DFT results

crystal; space group; case; theory; remark; surface energy [J/m²]
Sr₂CaAu₂ intermetallic; No. 127; (100) slab, slab thickness = 12.1 Å; r2SCAN; doubtful: it includes the strain energy of another functional's geometry; 0.67
Sc2NiAl4Ge2; I4/mmm; (101) surface, 7.8 Å film; PBEsol; -; 1.44
Ag3Cu7; P4/mmm; (110) surface, 4.0 Å film; r2SCAN; -; 1.35
In₄AlP₂Sb₃ (010) surface; No. 44; slab thickness = 8.8 Å; PET-OMat-S (machine-learned potential); -; 0.43